corundum-type rhodium sesquioxide, +0.75% (10-10) biaxial strain by PBE → lattice constant c 14.15 Å, density 7.681 g/cm³, mean distance to the nearest neighbour 2.055 Å, shortest distance from O to its first shell of neighbours 2.055 Å, longest distance from O to its first shell of neighbours 2.095 Å, strain normal to the (10-10) plane -0.758 %; vs experiment: unstrained Rh2O3 (corundum, low-temperature modification, R-3c): a = 5.108, c = 13.87 Å; unstrained Rh2O3 (rhombohedral, R-3c): density = 8.2 g/cm³
cobalt monosilicide (CoSi) in Pnma by RPBE (remark: doubtful: it includes the strain energy of another functional's geometry) → energy relative to the Pmmn structure -98.58 meV/atom
In2GeSnO7 in Cm by PBE → formation energy -1.46 eV per atom
AuFe in R-3m, in the NiFe lattice by PBEsol → magnetic moment 1.10 μB per atom
lanthanum yttriate (LaYO3) in P3m1, -1.2% [1-100] uniaxial strain by PBE → energy relative to the unstrained cell 0.231 meV/atom, uniaxial stress, positive in tension -0.465 GPa
TiV in I4_1/amd by MACE-MPA-0 (machine-learned potential) → lowest optical phonon at the zone centre (negative if imaginary) -137.5 cm⁻¹
Hf2S3Se, 2D sheet by r2SCAN → calculated smallest direct gap 1.209 eV
B2 lithium auride by LAK → volume 16.6 Å³ per atom
ferric bromide (FeBr3) in R-3 by LDA+U → magnetic moment 0.00 μB per atom
BiAs3Se2Te4, 2D sheet, in the BiSb3Se2Te4 lattice by LDA → calculated band gap 0.24 eV
zirconium(IV) sulfide (ZrS2), 2D sheet, biaxial in-plane strain ε = -1% by GFN1-xTB (tight binding) → energy relative to the unstrained cell 1.710 meV/atom, mean in-plane stress, positive in tension -0.676 N/m
CdHg2ZnTe4 in Pmm2, +2.4% [001] uniaxial strain by Stillinger-Weber (force field) → volume 32.6 Å³ per atom
Ga2AlSb3 in Pm, +1% [001] uniaxial strain by r2SCAN → lattice constant a 7.514 Å, lattice constant b 4.346 Å, lattice constant c 10.76 Å, density 5.027 g/cm³, mean distance to the nearest neighbour 2.664 Å, shortest distance from Sb to its first shell of neighbours 2.661 Å
GaAl2BP4 in Pm, +1% (001) biaxial strain by PBE → calculated band gap 0.87 eV
SnCd2Te3 in I4/mmm by PET-MAD-S 1.6 (machine-learned potential) → formation energy -0.37 eV per atom
Sc3In3AlN7 in Cm by MACE-MPA-0 (machine-learned potential) → formation energy -0.83 eV per atom